DFT results

When Bi3 Ni1 Te1 in No. 11 is calculated with r2SCAN+rVV10, the unscreened plasma energy of free electrons is 3.35 eV, the least unscreened plasma energy over polarisations is 1.93 eV, the lowest plasmon is 15.93 eV, the sunlight absorbed by an opaque piece is 43 %, the daylight through a 10 nm film is 17 % and the width of hyperbolic range is 0.00 eV. We ran r²SCAN on Ge1 Rh4 Sn1 Zn2 in No. 123 and found that its unscreened plasma energy of free electrons is 5.16 eV, its least unscreened plasma energy over polarisations is 4.75 eV, its lowest plasmon is 18.61 eV, its sunlight absorbed by an opaque piece is 45 %, its daylight through a 10 nm film is 29 % and its width of hyperbolic range is 0.00 eV. We ran r²SCAN on As1 Co1 in No. 62 and found that its unscreened plasma energy of free electrons is 3.85 eV, its least unscreened plasma energy over polarisations is 3.35 eV, its lowest plasmon is 21.79 eV, its sunlight absorbed by an opaque piece is 49 %, its daylight through a 10 nm film is 29 % and its width of hyperbolic range is 0.00 eV. When Mg3 Pt4 Sn1 in No. 139 is calculated with r²SCAN, the unscreened plasma energy of free electrons is 5.73 eV, the least unscreened plasma energy over polarisations is 5.12 eV, the lowest plasmon is 17.25 eV, the plasmonic quality −ε1/ε2 at 633 nm is 0.33, the sunlight absorbed by an opaque piece is 35 % and the daylight through a 10 nm film is 30 %. When La1 Ni1 Si3 in No. 65 is calculated with r²SCAN, the unscreened plasma energy of free electrons is 3.64 eV, the least unscreened plasma energy over polarisations is 2.30 eV, the lowest plasmon is 15.43 eV, the sunlight absorbed by an opaque piece is 47 %, the daylight through a 10 nm film is 26 % and the width of hyperbolic range is 0.00 eV. We ran r²SCAN on Sc6GeS5 in C2/m and found that its unscreened plasma energy of free electrons is 4.98 eV, its least unscreened plasma energy over polarisations is 4.89 eV, its lowest plasmon is 1.75 eV, its width of clear window above plasmon is 0.00 eV, its sunlight absorbed by an opaque piece is 46 % and its daylight through a 10 nm film is 54 %. We ran r²SCAN on Cu1 Ni2 Sb1 in No. 139 and found that its unscreened plasma energy of free electrons is 6.68 eV, its least unscreened plasma energy over polarisations is 6.62 eV, its lowest plasmon is 19.40 eV, its sunlight absorbed by an opaque piece is 42 %, its daylight through a 10 nm film is 36 % and its mean interband ε2 from 800 to 2500 nm is 4.3. We ran r²SCAN on B1 Sc5 Se4 in No. 87 and found that its unscreened plasma energy of free electrons is 3.60 eV, its least unscreened plasma energy over polarisations is 3.35 eV, its lowest plasmon is 1.20 eV, its width of clear window above plasmon is 0.00 eV, its sunlight absorbed by an opaque piece is 63 % and its daylight through a 10 nm film is 49 %. We ran r²SCAN on Sc6Ru5Ag in Immm and found that its unscreened plasma energy of free electrons is 5.25 eV, its least unscreened plasma energy over polarisations is 5.10 eV, its lowest plasmon is 10.89 eV, its sunlight absorbed by an opaque piece is 42 %, its daylight through a 10 nm film is 33 % and its width of hyperbolic range is 0.00 eV. When NiAs-type FeN is calculated with r²SCAN, the unscreened plasma energy of free electrons is 2.51 eV, the least unscreened plasma energy over polarisations is 2.39 eV, the lowest plasmon is 10.54 eV, the plasmonic quality −ε1/ε2 at 633 nm is 0.24, the sunlight absorbed by an opaque piece is 40 % and the daylight through a 10 nm film is 24 %. We ran r²SCAN on Mg1 N3 Zr2 in No. 62 and found that its unscreened plasma energy of free electrons is 4.72 eV, its least unscreened plasma energy over polarisations is 3.96 eV, its lowest plasmon is 2.19 eV, its width of clear window above plasmon is 0.82 eV, its plasmonic quality −ε1/ε2 at 633 nm is 0.36 and its sunlight absorbed by an opaque piece is 49 %. We ran r²SCAN on Ge4 Sc1 Ti1 in No. 38 and found that its unscreened plasma energy of free electrons is 3.90 eV, its least unscreened plasma energy over polarisations is 2.52 eV, its lowest plasmon is 17.59 eV, its sunlight absorbed by an opaque piece is 41 %, its daylight through a 10 nm film is 17 % and its width of hyperbolic range is 0.00 eV. When SrAg5Se4 in Immm is calculated with r²SCAN, the unscreened plasma energy of free electrons is 2.16 eV, the least unscreened plasma energy over polarisations is 1.12 eV, the lowest plasmon is 12.02 eV, the sunlight absorbed by an opaque piece is 74 %, the daylight through a 10 nm film is 71 % and the width of hyperbolic range is 0.00 eV. When Al3 Ca2 Pt1 in No. 166 is calculated with r²SCAN, the unscreened plasma energy of free electrons is 5.12 eV, the least unscreened plasma energy over polarisations is 4.99 eV, the lowest plasmon is 13.94 eV, the plasmonic quality −ε1/ε2 at 633 nm is 0.74, the sunlight absorbed by an opaque piece is 33 % and the daylight through a 10 nm film is 33 %. When Ta6 Ti1 W2 in No. 12 is calculated with r²SCAN, the unscreened plasma energy of free electrons is 5.52 eV, the least unscreened plasma energy over polarisations is 4.22 eV, the lowest plasmon is 21.99 eV, the plasmonic quality −ε1/ε2 at 633 nm is 0.15, the sunlight absorbed by an opaque piece is 36 % and the daylight through a 10 nm film is 29 %. We ran r²SCAN on Ag7 Sc1 in No. 225 and found that its unscreened plasma energy of free electrons is 4.24 eV, its lowest plasmon is 3.88 eV, its width of clear window above plasmon is 0.00 eV, its plasmonic quality −ε1/ε2 at 633 nm is 0.58, its sunlight absorbed by an opaque piece is 29 % and its daylight through a 10 nm film is 21 %. We ran r²SCAN on Mg1 Sn3 in No. 139 and found that its unscreened plasma energy of free electrons is 8.64 eV, its least unscreened plasma energy over polarisations is 8.26 eV, its lowest plasmon is 13.26 eV, its plasmonic quality −ε1/ε2 at 633 nm is 1.3, its sunlight absorbed by an opaque piece is 16 % and its daylight through a 10 nm film is 10 %. We ran r²SCAN on ZrRhIr in P63/mmc and found that its unscreened plasma energy of free electrons is 4.43 eV, its least unscreened plasma energy over polarisations is 3.76 eV, its lowest plasmon is 10.21 eV, its sunlight absorbed by an opaque piece is 44 %, its daylight through a 10 nm film is 16 % and its width of hyperbolic range is 0.00 eV. We ran r²SCAN on CaGa6 in P4/mmm and found that its unscreened plasma energy of free electrons is 5.43 eV, its least unscreened plasma energy over polarisations is 3.12 eV, its lowest plasmon is 13.62 eV, its plasmonic quality −ε1/ε2 at 633 nm is 0.03, its sunlight absorbed by an opaque piece is 37 % and its daylight through a 10 nm film is 14 %. When YNi2Al2 in I4/mmm is calculated with r²SCAN, the unscreened plasma energy of free electrons is 5.09 eV, the least unscreened plasma energy over polarisations is 4.62 eV, the lowest plasmon is 15.05 eV, the plasmonic quality −ε1/ε2 at 633 nm is 0.63, the sunlight absorbed by an opaque piece is 36 % and the daylight through a 10 nm film is 40 %. We ran r²SCAN on Al2 Ir1 Sr2 in No. 166 and found that its unscreened plasma energy of free electrons is 3.79 eV, its least unscreened plasma energy over polarisations is 2.21 eV, its lowest plasmon is 12.02 eV, its plasmonic quality −ε1/ε2 at 633 nm is 0.67, its sunlight absorbed by an opaque piece is 47 % and its daylight through a 10 nm film is 54 %. When BaSr2Pt9 in R-3m is calculated with r²SCAN, the unscreened plasma energy of free electrons is 3.18 eV, the least unscreened plasma energy over polarisations is 2.21 eV, the lowest plasmon is 22.23 eV, the plasmonic quality −ε1/ε2 at 633 nm is 0.23, the sunlight absorbed by an opaque piece is 39 % and the daylight through a 10 nm film is 21 %. We ran r²SCAN on Ag5 Ga4 in No. 71 and found that its unscreened plasma energy of free electrons is 6.89 eV, its least unscreened plasma energy over polarisations is 5.92 eV, its lowest plasmon is 10.33 eV, its plasmonic quality −ε1/ε2 at 633 nm is 1.4, its sunlight absorbed by an opaque piece is 19 % and its daylight through a 10 nm film is 18 %. When C15 SrRh$_2$ is calculated with r²SCAN, the unscreened plasma energy of free electrons is 4.40 eV, the lowest plasmon is 9.31 eV, the plasmonic quality −ε1/ε2 at 633 nm is 0.71, the sunlight absorbed by an opaque piece is 33 %, the daylight through a 10 nm film is 27 % and the mean interband ε2 from 800 to 2500 nm is 49. When SrMg2Ag3 in P6/mmm is calculated with r²SCAN, the unscreened plasma energy of free electrons is 6.35 eV, the least unscreened plasma energy over polarisations is 5.37 eV, the lowest plasmon is 8.60 eV, the plasmonic quality −ε1/ε2 at 633 nm is 3.5, the sunlight absorbed by an opaque piece is 17 % and the daylight through a 10 nm film is 55 %. We ran r²SCAN on Ac1 Ca1 Mg2 in No. 225 and found that its unscreened plasma energy of free electrons is 3.79 eV, its lowest plasmon is 6.56 eV, its plasmonic quality −ε1/ε2 at 633 nm is 0.30, its sunlight absorbed by an opaque piece is 40 %, its daylight through a 10 nm film is 29 % and its mean interband ε2 from 800 to 2500 nm is 27. We ran r²SCAN on Ca2 Ga4 Pt3 Sn1 in No. 115 and found that its unscreened plasma energy of free electrons is 5.21 eV, its least unscreened plasma energy over polarisations is 3.25 eV, its lowest plasmon is 14.04 eV, its plasmonic quality −ε1/ε2 at 633 nm is 0.42, its sunlight absorbed by an opaque piece is 35 % and its daylight through a 10 nm film is 30 %. We ran r²SCAN on Au2 Pt3 in No. 166 and found that its unscreened plasma energy of free electrons is 6.80 eV, its least unscreened plasma energy over polarisations is 5.92 eV, its plasmonic quality −ε1/ε2 at 633 nm is 0.78, its sunlight absorbed by an opaque piece is 27 %, its daylight through a 10 nm film is 23 % and its width of hyperbolic range is 0.00 eV. When Sc1 Si1 Zn11 in No. 12 is calculated with r²SCAN, the unscreened plasma energy of free electrons is 5.08 eV, the least unscreened plasma energy over polarisations is 4.49 eV, the lowest plasmon is 13.15 eV, the plasmonic quality −ε1/ε2 at 633 nm is 0.18, the sunlight absorbed by an opaque piece is 30 % and the daylight through a 10 nm film is 9 %. We ran r²SCAN on Bi4 Pd15 Y1 in No. 123 and found that its unscreened plasma energy of free electrons is 3.12 eV, its least unscreened plasma energy over polarisations is 2.01 eV, its plasmonic quality −ε1/ε2 at 633 nm is 0.15, its sunlight absorbed by an opaque piece is 40 %, its daylight through a 10 nm film is 16 % and its width of hyperbolic range is 0.00 eV. We ran r²SCAN on Ir2 La1 Zn9 in No. 141 and found that its unscreened plasma energy of free electrons is 3.38 eV, its least unscreened plasma energy over polarisations is 3.31 eV, its lowest plasmon is 13.80 eV, its plasmonic quality −ε1/ε2 at 633 nm is 0.34, its sunlight absorbed by an opaque piece is 36 % and its daylight through a 10 nm film is 23 %. When Li1 Ru1 Sn4 in No. 140 is calculated with r²SCAN, the unscreened plasma energy of free electrons is 3.65 eV, the least unscreened plasma energy over polarisations is 2.94 eV, the lowest plasmon is 14.67 eV, the sunlight absorbed by an opaque piece is 46 %, the daylight through a 10 nm film is 17 % and the width of hyperbolic range is 0.00 eV.